First-principles data

| crystal | symmetry | case | functional | remark | result |
|---|---|---|---|---|---|
| Li3CuMo2O8 | R3 | - | r2SCAN+U | - | total magnetic moment per atom 0.00 μ_B/atom |
| Al7TiV7BO28 | P1 | - | HSE06 | - | E_f -2.77 eV atom⁻¹ |
| Mg4NiO6 | C2/m, No. 12 | nonmagnetic calculation | HSE06 | - | E_f -2.19 eV atom⁻¹ |
| TiZnSb | P4/nmm, No. 129 | - | r2SCAN | - | E_f -0.17 eV atom⁻¹ |
| Nb15Mn16Be | Fm-3m | (100) surface, no spin | r2SCAN | - | E_surf 3.37 J m⁻² |
| ordered KTe0.5Se1.5 | P213, No. 198 | - | r2SCAN+rVV10 | - | crystal density 3.66 g/cc; E_hull (compound itself excluded from the hull) 64 meV atom⁻¹; energy of cohesion 2.85 eV atom⁻¹ |
| (1 1 2) Ni6AuGe surface | P4/mmm, No. 123 | slab: large | RPBE | - | ΔE_H (RPBE) -0.53 eV; ΔE_Cl (RPBE) -0.94 eV; ΔE_H* − ΔE_Cl* (RPBE) 0.41 eV |
| MgZn5Ga3Sb3N12 | Pc | - | DD-r2SCANH with spin-orbit coupling | - | theoretical VBM–CBM gap 2.45 eV |
| HfGa2Al | I4/mmm, No. 139 | - | r2SCAN | - | volume 16.7 Å^3/atom |
| W9Re2N18 | P-62m, No. 189 | - | r2SCAN | - | volume 10.4 Å^3/atom |
| Li8Ba3Ca3Si4N12 | P2, No. 3 | - | r2SCAN | - | theoretical VBM–CBM gap 2.36 eV |
| MgCdIn2I6 | P21/m, No. 11 | - | r2SCAN+rVV10 | - | bulk modulus B 18 GPa |
| Hf4Ta5Si6N18 | C2/m | (001) surface | r2SCAN | - | E_surf 0.07 J m⁻² |
| TiMn2Co4Sb3 | P3m1, No. 156 | - | r2SCAN | - | crystal density 8.27 g/cc; E_hull (compound itself excluded from the hull) 39 meV atom⁻¹; energy of cohesion 4.05 eV atom⁻¹; D(EF) 0.29 per eV per atom |
| Mn6Ge | C2/m | - | r2SCAN | - | rigidity modulus 52 GPa; E 124 GPa |
| La3Si2 | P4/mbm | - | r2SCAN | the magnetic order is undecided | maximum local magnetic moment 0.12 Bohr magnetons; magnetic polarization J 0.06 T; absolute spin polarisation at the Fermi level 33 %; magnetic energy difference ΔE = E_other − EFM (lowest-energy other order) 4 meV per magnetic atom |
| Ca5Sn2As6 | Pbam | - | r2SCAN | - | E_f -1.03 eV atom⁻¹ |
| (0 0 1) Ba3ScRuSbO4 surface | P4/nmm, No. 129 | - | r2SCAN+rVV10 | - | work function φ 1.37 eV |
| CsTa13Nb8Si14N42 | P-6, No. 174 | - | r2SCAN | - | volume 12.6 Å^3/atom |
| LiVIr2 | Fm-3m | - | r2SCAN+rVV10 | - | E_f -0.53 eV atom⁻¹ |
| Mg2Zr3N5 | Cmmm, No. 65 | - | r2SCAN | - | crystal density 5.67 g/cc; E_hull (compound itself excluded from the hull) 5 meV atom⁻¹; energy of cohesion 6.13 eV atom⁻¹; D(EF) 0.11 per eV per atom |
| wurtzite-derived orthorhombic ZnSnN2 | Pna21, No. 33 | - | r2SCAN+rVV10 | - | volume 13.4 Å^3/atom |
| LiMg16Zn15Te31F | Cm | - | HSEsol | - | theoretical VBM–CBM gap 2.47 eV |
| CsLa3Ir3Si10 | Pmmn | - | r2SCAN | - | total magnetic moment per atom 0.00 μ_B/atom |
| ScMnP | Pnma, No. 62 | - | r2SCAN | - | E_f -1.10 eV atom⁻¹ |
| Sc2Ni12P7 | P-6, No. 174 | - | r2SCAN | - | crystal density 6.82 g/cc; E_hull (compound itself excluded from the hull) -27 meV atom⁻¹; energy of cohesion 4.97 eV atom⁻¹; D(EF) 0.52 per eV per atom |
| Cs2NiPt3Ge4 | P1 | - | r2SCAN | - | volume 25.6 Å^3/atom |
| Nb2Se3S3 | P-1 | - | r2SCAN | - | E_f -0.83 eV atom⁻¹ |
| Sr6Mn2TiGe3O18 | P-3m1, No. 164 | - | r2SCAN | - | volume 11.1 Å^3/atom |
| Chevrel-phase DyMo6Se8 | - | - | r2SCAN | - | volume 20.5 Å^3/atom |
| Y2Ni2O7 | Fd-3m | - | HSEsol | - | theoretical direct gap Eg^dir 1.93 eV; crystal density 5.96 g/cc; E_hull (compound itself excluded from the hull) 102 meV atom⁻¹ |
| YZr2O5Cl | P21/c, No. 14 | - | r2SCAN | - | rigidity modulus 46 GPa; E 110 GPa |